Calculated properties

With r2SCAN molecular dynamics, we obtain for the recoil ejection of MoH from the surface of initially bare Mo(110), then modified (added H: 4.8 per nm²) (kick along the outward normal to the group MoH as a whole with ligands that it shared with its neighbours, which has 10 Mo-Mo, 1 Mo-H and 2 H-Mo bonds to the surface and whose Mo lies 1.10 Å below the highest atom, 0.84 nm² cell at 0 K, one trajectory after a recoil of 7.958 eV) a potential energy gained by the system at time 13.99 fs of 0.96 eV, a potential energy gained by the system at time 27.19 fs of 2.12 eV, a potential energy gained by the system at time 44.79 fs of 3.40 eV, a potential energy gained by the system at time 62.39 fs of 4.58 eV, a potential energy gained by the system at time 84.39 fs of 5.71 eV and a potential energy gained by the system at time 110.79 fs of 6.59 eV.

With r2SCAN on HSE06 geometries, we obtain for the Sn_Ga–Zn_Ga pair in Ga1 In1 O4 Zn1 (No. 10) (Ga and Zn ordered in rows, charge +1, spin 1/2, about C1 symmetry, nucleus: O with 2 Ga at 1.90 to 2.15 Å and 2 Zn at 1.97 to 2.02 Å, 2.65 Å from the atom with the most spin) a ¹⁷O quadrupole coupling constant of -2.46 MHz and a ∫(ρ↑ − ρ↓) dV over the atom's Voronoi cell of 0.049 electrons.

With ωB97X-D3(BJ), we obtain for the reactant complex of the gas-phase protolysis MoCp2Cl2 + HCOOH → Mo(HCOO)Cp2Cl + HCl (S = 0) a Mo–Cl distance (bond broken in the reaction) of 2.46 angstrom, a Mayer bond order for the molybdenum–chlorine bond that undergoes cleavage in the reaction of 0.82, a H–O distance (bond broken in the reaction) of 1.00 angstrom, a Mayer bond order for the hydrogen–oxygen bond that undergoes cleavage in the reaction of 0.86, a distance between the Mo and O atoms that become bonded in the reaction of 4.04 angstrom and a MBO of the Mo–O bond that forms in the reaction of 0.00.

Calculations on an O atom (bonded to 1 In, 1 Ga and 2 Zn at 1.86 to 2.26 Å) in amorphous mixed oxide of indium, gallium and zinc in the atomic proportions 1:3:2 (pristine structure from quench run 8) with HSE06 on r2SCAN geometries (remark: such values missed their lab check; a learned potential made the glass) yield a ¹⁷O NMR quadrupolar coupling parameter C_Q of -2.65 MHz.

With harmonic transition-state theory on rev-vdW-DF2, we obtain for the reaction Zr(MeCp)(CH3)* → Zr(MeCp)* + CH3* on Al-terminated D023-ZrAl3(110) (remark: this method missed its lab check on barriers) a log10(k1/s⁻¹), forward step, T = 200 °C of 8.1, a log10(k1/s⁻¹), forward step, T = 300 °C of 9.1, a log10(k1/s⁻¹), forward step, T = 400 °C of 9.8 and a log10 kb (s⁻¹ per site, unit coverages) at 300 °C of 6.9.

With HSE06, we obtain for Cd_Ta in orthorhombic SrBi2Ta2O9 (No. 36) (remark: this charge state isn't settled) a d_min(Cd–O), q = +3 of 2.10 angstrom, a displacement of Cd from the lattice site in charge state +3 of 0.15 angstrom, a d_min(Cd–O), q = +2 of 2.10 angstrom, a displacement of Cd from the lattice site in charge state +2 of 0.06 angstrom, a d_min(Cd–O), q = +1 of 2.10 angstrom and a displacement of Cd from the lattice site in charge state +1 of 0.04 angstrom.

Calculations on the Si_Hf–Zr_Hf pair in polar orthorhombic HfO2 (No. 29) (charge -1, spin 1/2, about C1 symmetry, nucleus: Si with 3 O at 1.68 to 1.71 Å, part of the defect and with the most spin) with HSE06 (remark: the electron may be partly the host's own) yield a ∫(ρ↑ − ρ↓) dV over the atom's Voronoi cell of 0.601 electrons, a net s-electron spin within the atom's projector augmented-wave sphere of 0.188 electrons, a p-orbital spin population in the atom's PAW sphere of 0.169 electrons and a d-projected spin magnetization within the atom's PAW sphere of 0.007 electrons.

With LC-ωPBE, we obtain for a Ga dangling bond back-bonded to three N atoms near the interface of SiO2 on the polar faces of Al0.25Ga0.75N (0.6 Å into the Al0.25Ga0.75N from interface 1, the metal face, (0001), of Al0.25Ga0.75N against SiO2, total charge 0, reaction: among the atoms of Ga• + H2O, a step that breaks Ga-O and O-H and forms Al-O, Ga-H, Ga-O and Ga-O) (remark: one path at one site in one model; an end point may not be fully relaxed; may include a change elsewhere in the stack; the end is hardly a minimum; the products have a lower arrangement; not checked against measurements) a final-state energy on the reaction path, measured from the unreacted neutral dangling bond and isolated H2O of 0.46 eV.

With HSE06, we obtain for As_O in yttrium aluminum garnet (Y3Al5O12) (remark: a charge may not be stable; the carriers may be the host's own; a further charge may be stable; not checked against measurements) a highest thermodynamically stable charge state of 7 e.

With r2SCAN, we obtain for Bi-for-Ir substitution in amorphous Ir45Ta55 (mean of the per-site values) (remark: this method missed its lab check; a learned potential made the glass; only 1 site gave a value; sites were chosen for an easy hop of the host's atom) a Q − Q_self for the vacancy hop, with Ir as the self-diffusing atom (barrier difference less binding) of -0.82 eV.

With RPBE, we obtain for Cu-for-Mo substitution at the (114)[1-10] symmetric tilt grain boundary in MoSi2 with the C11b structure (1 solute atom per 0.81 nm²) (remark: not checked against measurements; the fracture surfaces are metastable) a Rice-Wang change in work of separation per solute atom, solute at its most stable site on either fracture surface (negative if embrittling) of -1.56 eV.

Calculations on a complex of a vanadium substitutional on silicon and a missing carbon atom in 4H-SiC (No. 186) (4H host, C-sublattice h site and Si-sublattice k site, +2 charge state, spin-1/2, near-Cs symmetry) with DD-PBE0 on HSE06 geometries yield a net unpaired spin on all carbon atoms combined of -0.04 electrons, a net unpaired spin on all silicon atoms combined of 0.06 electrons and a net unpaired spin on all vanadium atoms combined of 0.99 electrons.

With r2SCAN+rVV10, we obtain for a tetragonal P4mm PbZr0.5Ti0.5O3(001) ferroelectric capacitor with Rh(001) electrodes under short-circuit boundary conditions (17 cation planes thick, ending in PbO, ordered alloy, fcc Rh strained to fit the film, single domain, planes counted from the interface that the polarization points away from) (remark: not checked against measurements; the electrode is strained by up to 6.0%; an interface reacted) a mean cation Bader charge q_Bader in cation plane 7 of 1.40 e, a mean cation Bader charge q_Bader in cation plane 8 of 2.45 e, a mean cation Bader charge q_Bader in cation plane 9 of 1.40 e, a mean cation Bader charge q_Bader in cation plane 10 of 2.45 e, a mean cation Bader charge q_Bader in cation plane 11 of 1.40 e and a mean cation Bader charge q_Bader in cation plane 12 of 2.45 e.

With r2SCAN, we obtain for interstitial Be atom at a perfect basal ⟨a⟩ screw dislocation in Ga1 N1 (No. 186) (Burgers vector 1/3⟨11-20⟩, line along ⟨11-20⟩, core structure: shuffle set, in the middle of a six-membered ring, one defect per 12.7 Å of line) a Be nearest-neighbour distance at the dislocation core (q = +2) of 1.55 angstrom, a q_Löwdin(Be) at the dislocation core, defect charge q = +2 of 1.61 e, a distance r from the core center, most stable site, charge state +2 of 2.2 angstrom and an excess Voronoi volume, in the undecorated dislocation core, of the lowest-energy site for defect charge +2 of 0.4 %.

Calculations on the ligand-exchange pathway from MoO2F2 + BCl3 to MoO2ClF + BCl2F in the gas phase with ωB97X-D3(BJ) yield a molar reaction entropy ΔrS at T = 298 K and p = 1 bar of 15.1 J/(mol K) and a ZPE correction to ΔH_rxn of 1.6 kJ mol⁻¹.

With r2SCAN, we obtain for P_i in Hf1 N1 (No. 225) (most stable site: P substituting for N with the N atom pushed out, P with 1 N neighbours, N atoms relaxed off their lattice sites) (remark: rough, from a coarse k-mesh) an Ω_rel of 20.9 Å^3.